First-principles data

- In2O (R-3m): r²SCAN+D3(BJ) ΔH$_f$ -0.8 eV per atom
- V$_3$Hf$_4$Ga (Pmmm): r2SCAN meta-GGA (remark: doubtful) ΔH$_f$ -0.1 eV per atom
- Sc$_3$SnN$_2$ (P6$_3$/mmc): DFT (PBEsol) ΔH$_f$ -1.7 eV per atom
- RbHg2InTe4 (I222): vdW-DF-cx (remark: doubtful: it includes the strain energy of another functional's geometry) ΔH$_f$ -0.4 eV per atom
- Fe$_6$AlGe$_2$ (P$\bar{6}$2m): AM05 (remark: doubtful: it includes the strain energy of another functional's geometry) ΔH$_f$ -0.1 eV per atom
- Pd4Ni3Ga (I4/mmm): r2SCAN meta-GGA (remark: doubtful: it includes the strain energy of another functional's geometry) ΔH$_f$ -0.2 eV per atom
- Pb$_4$HgS$_5$ (R$\bar{3}$m): DFT (PBEsol) ΔH$_f$ -0.4 eV per atom
- ZrSi$_5$C$_6$ (P$\bar{4}$m2): SCAN (remark: doubtful: it includes the strain energy of another functional's geometry) ΔH$_f$ -0.2 eV per atom
- Hf$_3$TiS$_8$ (R$\bar{3}$m): rSCAN (remark: doubtful: it includes the strain energy of another functional's geometry) ΔH$_f$ -1.7 eV per atom
- Ga$_2$Sb$_2$STe$_5$, nanosheet: DFT-LDA (remark: doubtful: it includes the strain energy of another functional's geometry) ΔH$_f$ -0.1 eV per atom
- PbTaNO2 (P4mm): DFT (PBEsol) ΔH$_f$ -1.6 eV per atom
- Ag$_3$SCl$_2$ (Immm): r2SCAN meta-GGA ΔH$_f$ -0.4 eV per atom